Simulation summary

GFN1-xTB (tight binding) run on W4SSe7 in P3m1 finished: V/N = 18.6 Å3/atom
PBEsol run on Sn₂CGe in No. 156 finished: theoretical density = 6.649 g/cm^3, mean nearest-neighbour (NN) spacing = 2.293 Å, cell length a = 3.310 Å, c-axis lattice parameter = 16.96 Å, mean first-shell distance at the Sn site = 2.615 Å
r²SCAN+rVV10 run on WNbO₄ in No. 31 finished: DOS within ~0.4 eV of EF = 0.391 states/eV per atom
AM05 run on MgZnPI in P3m1, +1.6% biaxial strain in the (0001) plane, other dimensions held (remark: without LO-TO splitting) finished: top zone-centre optical mode = 377 1/cm
GFN1-xTB (tight binding) run on SnGe7 in Pmm2, -0.8% biaxial strain in the (001) plane finished: strain energy per atom = 1.245 meV atom⁻¹, average in-plane normal stress (+ tensile, − compressive) = -0.991 GPa
SevenNet-l3i5+D3(BJ) (machine-learned potential) run on gallium telluride, isolated sheet, +6% in-plane biaxial strain finished: lowest zone-center optical phonon frequency (negative if imaginary) = 32.98 1/cm
PBEsol run on CrB-type YSi in Cmcm finished: DOS within ~0.2 eV of EF = 0.534 states/eV per atom, mean Fermi velocity ⟨vF⟩ = 4.295 10⁵ m/s, direction-averaged Drude plasma frequency = 3.720 eV, direction-averaged ρλ = 17.04 10⁻¹⁶ Ω m²
PBEsol run on WMo2 in P-3m1, -0.5% biaxial strain in the (0001) plane finished: lowest zone-center optical phonon frequency (negative if imaginary) = 181.0 1/cm